BEEF-vdW on rescaled rev-vdW-DF2 geometries gives outward diffusive transport of nitrogen at the aluminum termination of θ-CuAl2(001) (1.4 N/nm², most stable site at 2.15–5 Å depth → most stable site at depth ≤ 2.15 Å) (remark: not checked against measurements) an overall barrier (without zero-point energy) of 1.15 eV.

r2SCAN+rVV10 predicts that the etch step *NbF4 + *F → NbF5(g) (the Nb is an adatom, and takes F from the terrace) on (110) surface of niobium carrying 0.8 F per nm² on the terrace (surface unit cell of 1.23 nm²) (remark: other bonds change too) has a zero-point correction to the activation barrier of -0.02 eV and a zero-point correction to the reaction energy (to the separated products) of -0.01 eV.

r2SCAN meta-GGA predicts that an In atom (bonded to 6 O; 3.49 Å from the defect) at an O vacancy (charge 0; the missing O was bonded to 3 In; nearest metals In at 1.6 Å, In at 2.0 Å, In at 2.2 Å, Ga at 3.0 Å and Zn at 3.2 Å) in amorphous mixed oxide of indium, gallium and zinc in the atomic proportions 4:2:3 (remark: such values missed their lab check, which had only other elements; a learned potential made the glass) has a quadrupole coupling C_Q of ¹¹⁵In of -208 MHz and a field-gradient asymmetry η of 0.14.

PBEsol ΔSCF on r2SCAN+rVV10 geometries predicts that a C atom (in C5H9N2, which has no bond to the surface; bonded to H, C and N; one of 2 alike) of reacted 1,3-dimethylimidazol-2-ylidene (turned into C5H9N2 (with H from the slab, with no bond to the surface)) on (OH + H)/Si(100)-(2×1) (one pair per dimer, all OH on one side of the row) (adsorbed at a surface density of 0.85 × 10¹⁴ per cm²) (remark: other products may be lower; less sure, as electrons probably drifted into a level that the hole pulls down) has a core-level C 1s binding energy (from the vacuum level of the adsorbate-free surface, calibrated to one measured line) of 291.69 eV.

r2SCAN meta-GGA gives Mg substituting for Cd at an intrinsic stacking fault (ISF) on (111) in CdTe [No. 216] (charge state 0) (remark: not checked against measurements) a segregation energy (on the site nearest the fault plane, negative if bound) of -0.004 eV and a change in the fault energy per 1% of sites (estimated for a dilute random solution) of -0.1 mJ/m².

r2SCAN meta-GGA predicts that monoclinic (P21/c) ZrO2 with La on 12.5% of the cation sites and Nb on 12.5% of the cation sites (stress-free, one quasi-random Zr24La4Nb4O64 cell) (remark: not checked against measurements; the monoclinic phase is strongly distorted) has a calculated band gap (counting any defect levels) of 3.4 eV.

r2SCAN meta-GGA gives an O atom (neighbours Ga at 2.01 Å (which has 5 O), In at 2.20 Å (5 O), In at 2.20 Å (5 O), In at 2.27 Å (5 O)) in amorphous In-Ga-Zn oxide (In:Ga:Zn = 3:1:1) (defect-free, quenched sample 3) (remark: not checked against measurements; a learned potential made the glass) an initial-state O 1s binding-energy shift (relative to its element's mean in the defect-free film) of 0.01 eV.

LAK on r2SCAN geometries gives an O atom (bonded to 1 In, 1 Ga and 1 Zn; 2.75 Å from the defect) at interstitial H (charge -1; as H on metal; nearest metals Ga at 1.6 Å, In at 2.4 Å, Zn at 2.9 Å, Ga at 2.9 Å and Ga at 3.0 Å) in amorphous mixed oxide of indium, gallium and zinc in the atomic proportions 1:3:6 (remark: such values missed their lab check; a learned potential made the glass; usually not the lowest form at this charge) a quadrupole coupling C_Q of ¹⁷O of 4.84 MHz.

rev-vdW-DF2 predicts that a Cp adlayer on silicon-terminated NiSi2(111) (1.54 nm² surface supercell) (remark: not checked against measurements; a forced packing, past saturation) has a mean formation energy per adsorbate (5.9 per nm², against CH4(g) and H2(g)) of 6.26 eV.

transition-state theory on optB88-vdW//r2SCAN+rVV10 predicts that dicarbonyl(methylcyclopentadienyl)(nitrosyl)molybdenum adsorbed on a full inhibitor layer of (dimethylamino)trimethylsilane (bound by SiMe3(NMe2) → SiC5H14N* + ½ H2; 2.0 per nm²) on bare Mo(110) (1.54 nm² cell, gas at 10 Pa) (remark: not checked against measurements; it binds more strongly between the inhibitors; with estimated vibrations) has a log10 of the equilibrium fractional coverage by the intact molecule, ignoring reactions (250 °C) of -8.5.

LAK on r2SCAN geometries gives monoclinic Ga2O3 (β phase, C2/m) with a substitutional W density of 9.5×10²⁰/cm³ (2.5% of the Ga lattice sites) (periodically repeated neutral dopants, site with 6 O neighbors, r2SCAN lattice constants of the pristine host, no SOC) (remark: not checked against measurements; dopant states pin the Fermi level, so the carrier count is an estimate) a share of the conduction band edge on W of 10 % and a spin splitting of the conduction band edge (minority minus majority) of 0.029 eV.

r2SCAN meta-GGA predicts that an additional copper atom in the amorphous Si2N2O matrix (-1 charge state, Fermi level at the middle of the gap, averaged over supercells using the most stable site in each) (remark: not checked against measurements; a learned potential made the glass; the guest binds to a flaw of the glass in some cells) has a solution energy (against bulk Cu) of 1.81 eV and a solution energy (against a free Cu atom) of -2.09 eV.

HSE06 hybrid DFT gives Sb incorporated on the Ga sublattice in ZnGaInO4 [No. 10] (Ga and Zn ordered in rows, charge +1, spin 1/2, about Cs symmetry, nucleus: O with 1 Ga at 1.88 Å, 1 Sb at 2.02 Å and 1 Zn at 2.03 Å, 2.02 Å from the atom with the most spin, mean of 2 alike) (remark: this charge is never the stable one) an isotropic ¹⁷O hyperfine coupling a of -177 MHz, an axial ¹⁷O hyperfine coupling b (A∥ = a + 2b) of -22.2 MHz, a quadrupole coupling eQVzz/h of ¹⁷O of 5.36 MHz, a field-gradient asymmetry η of 0.60, a net spin on the atom (in its Voronoi cell) of 0.148 electrons and a net s spin on the atom (in its PAW sphere) of 0.020 electrons.

optB88-vdW//r2SCAN+rVV10 predicts that the reaction [C2H3O2]* + Mo(C6H6)2 → [C2H3O2]Mo(C6H6)* + C6H6 at a full inhibitor layer of acetic acid (bound by AcOH + OH* → C2H3O2* + H2O; 3.4 per nm²), less one molecule per cell, on amorphous SiO2 film surface with an areal OH density of 4.1/nm² (1.45 nm² surface unit cell) (remark: not checked against measurements; a structure isn't fully relaxed; one patch of a glass that a learned potential made; the slab has a lower form) has a reaction energy (from the separated reactants to the separated products) of 0.94 eV.

r2SCAN with spin–orbit coupling + Boltzmann transport with a constant mean free path predicts that gamma2′-CdAu (geometry optimized at the r²SCAN level, axis convention b < a < c) (remark: the same calculation in r2SCAN missed its lab check; the mean Hall coefficient's sign depends on the scattering that is assumed) has an ordinary weak-field Hall coefficient at 295 K (negative if electron-like) (field along a) of 0.553 ×10⁻¹⁰ m³/C, an ordinary weak-field Hall coefficient at 295 K (negative if electron-like) (field along b) of -0.274 ×10⁻¹⁰ m³/C, an ordinary weak-field Hall coefficient at 295 K (negative if electron-like) (field along c) of 0.404 ×10⁻¹⁰ m³/C and an ordinary weak-field Hall coefficient at 295 K (negative if electron-like) (averaged over directions) of 0.228 ×10⁻¹⁰ m³/C.

r2SCAN+rVV10 gives a Pca2_1 HfO2 (100) slab in vacuum (12 cation layers) (polar along c, both faces bare) (remark: not checked against measurements) a mean bond length in cation layer 1 (counted from the surface, mean of both faces) of 2.047 Å, a mean bond length in cation layer 2 (counted from the surface, mean of both faces) of 2.111 Å, a mean bond length in cation layer 3 (counted from the surface, mean of both faces) of 2.125 Å, a mean bond length in cation layer 4 (counted from the surface, mean of both faces) of 2.129 Å, a mean bond length in cation layer 5 (counted from the surface, mean of both faces) of 2.130 Å and a mean bond length in cation layer 6 (counted from the surface, mean of both faces) of 2.130 Å.

HSE06 ΔSCF on r2SCAN+rVV10 geometries gives a surface N atom (bonded to H and 2 Si; 0.4 Å below the adsorbate-free surface's top heavy atom) beside reacted SiMe3(NMe2) (split into C4H11NSi (on N and Si), H (on N) and CH3 (on Si)) on bare (0001) face of beta-Si3N4 (adsorbed at a surface density of 0.67 × 10¹⁴ per cm²) (remark: its lab check passed, but had no case like this; the surface is metastable, as it has a lower form; other products may be lower) a core-level N 1s binding energy (from the vacuum level of the adsorbate-free surface, calibrated to one measured line) of 403.76 eV and a core-level N 1s binding-energy shift (relative to the substrate's own line) of 1.10 eV.

scalar-relativistic r2SCAN predicts that a pair of neutral B and Ir atoms in vacuum (lowest of the calculated electronic states) has a highest occupied orbital energy (0.2 Å apart) of -3.63 eV, a highest occupied orbital energy (0.25 Å apart) of -3.64 eV, a highest occupied orbital energy (0.3 Å apart) of -3.69 eV, a highest occupied orbital energy (0.35 Å apart) of -3.85 eV, a highest occupied orbital energy (0.4 Å apart) of -4.01 eV and a highest occupied orbital energy (0.45 Å apart) of -4.10 eV.

r2SCAN + T-matrix and Boltzmann transport predicts that Pt incorporated on the Al sublattice in alpha-Al2O3 (charge state +1, free-carrier scattering neglected, directionally averaged) (remark: this method missed its lab check on dopants that give free carriers; the defect's scattering is probably a little low) has a threshold defect concentration (lowering the lattice thermal conductivity at 300 K by 10%) of 1.4e+19 cm⁻³ and a threshold defect concentration (lowering the lattice thermal conductivity at 300 K by 50%) of 2.3e+20 cm⁻³.

HSE06 on r2SCAN+rVV10 geometries gives wurtzite Zn0.67Mg0.33O doped with Y (4.17% of cation sites), charge-compensated by cation vacancies (2.08% of cation sites) (cell relaxed to zero stress, single Zn29Mg16Y2O48 SQS, lowest-energy polarization inversion path found with no imposed uniformity, 48 f.u.) a calculated band gap (at the transition state) of 3.3 eV.

RPBE//rev-vdW-DF2 gives the formation of 2 O* from surface-bound O2 on the (111) facet of Ir with an adlayer of 1.9 acetylacetonate ligands per nm² (1.61 nm² cell, acac: acetylacetonate) (remark: not checked against measurements; an adsorbed state may be short-lived) a reaction energy (each species adsorbed separately) of -2.39 eV.

HSE06 hybrid DFT predicts that Rh at an interstitial site in 4H-SiC (spin state with total moment 0 μB for defect charge +3 and 1 μB for defect charge +2) has a transition level above valence band (+3/+2) of 0.62 eV and a transition level below conduction band (+3/+2) of 2.52 eV.

r2SCAN meta-GGA gives 3C-SiC (space group F-43m) with 0.926% of the C atoms replaced by Ga (4.5×10²⁰ cm⁻³) (ordered doping, neutral -43m-symmetry centers, lattice parameters constrained to those of the undoped r2SCAN crystal) (remark: not checked against measurements) a mean nearest-neighbor distance of Ga of 2.172 Å, a displacement of Ga from the lattice site of 0.00 Å, a magnetic moment per dopant of 1 μB and a mean nearest-neighbor distance of the replaced atom in the undoped host of 1.887 Å.

r2SCAN-D4//ωB97X-D3(BJ) predicts that the gas-phase dissociative electron attachment e⁻ + BMe2(SMe) → BMe2 + SMe⁻ (remark: not checked against measurements) has a thermochemical threshold energy at 0 K of 2.65 eV.